First-principles data

RPBE gives a single Mg adatom at a type-A step edge (square microfacet) of Pd(111) (remark: the same calculation in r2SCAN+rVV10 missed its lab check on metal adatoms; the slab's magnetism may be an artefact) a ΔE_ads at the bottom of the step, from the free atom (negative for exothermic adsorption) of -2.999 eV.
RPBE gives a Rh monomer at a close-packed step on Al(100) (remark: the same calculation in r2SCAN+rVV10 missed its lab check on metal adatoms; the adatom is metastable, as it's lower once it enters or rearranges the surface) a ΔE_ads at the bottom of the step, from the free atom (negative for exothermic adsorption) of -6.175 eV.
r2SCAN+rVV10 predicts that a single In atom adsorbed at the B step edge (triangular microfacet) of Ag(111) (remark: this method missed its lab check on metal adatoms) has a ΔE_ads at the bottom of the step, from the free atom (negative for exothermic adsorption) of -3.134 eV.
r2SCAN+rVV10 gives a single Pd atom adsorbed at the B step edge (triangular microfacet) of Cu(111) (remark: this method missed its lab check on metal adatoms) a ΔE_ads at the bottom of the step, from the free atom (negative for exothermic adsorption) of -4.432 eV.